SrTh₂BiSb₂ (P3̄m1) by r2SCAN+rVV10 => bulk modulus 59 GPa